Computed values

[HSE06+D3] YTeBr (space group Pmmn), temperature: 300: BTE-predicted c-direction phonon thermal conductivity κ_ph at 300 K in HSE06 = 1.15 W/mK
[hybrid DFT (HSE06)] MgZrN2 (space group R-3m), temperature: 300: BTE-predicted c-direction phonon thermal conductivity κ_ph at 300 K in HSE06 = 10.97 W/mK, relative increase in HSE06 κ_ph at T = 300 K with all elements monoisotopic = 3.47 %
[hybrid DFT (HSE06)] CaAl4O7 (space group C2/c), temperature: 300: BTE-predicted c-direction phonon thermal conductivity κ_ph at 300 K in HSE06 = 11.83 W/mK
[hybrid DFT (HSE06)] YZnPO (space group R-3m), temperature: 300: BTE-predicted c-direction phonon thermal conductivity κ_ph at 300 K in HSE06 = 6.00 W/mK
[hybrid DFT (HSE06)] Mg2ZnAs2 (space group P3m1), temperature: 300: BTE-predicted c-direction phonon thermal conductivity κ_ph at 300 K in HSE06 = 1.21 W/mK
[hybrid DFT (HSE06)] Zn3Al2SeS5 (space group Cm), temperature: 300: BTE-predicted c-direction phonon thermal conductivity κ_ph at 300 K in HSE06 = 9.08 W/mK
[hybrid DFT (HSE06)] Ga2Al2Sb2O9 (space group Pbam), temperature: 300: BTE-predicted c-direction phonon thermal conductivity κ_ph at 300 K in HSE06 = 11.47 W/mK